DFT results

Al-substituting Cl at the [001] symmetric tilt Σ5 (210) grain boundary in CsCl-type NiAl, Γ = 1/0.73 atoms/nm²
functional: RPBE
remark: not checked against measurements
segregation energy from a substitutional site in bulk NiAl (negative if bound) (most stable site): -1.75 eV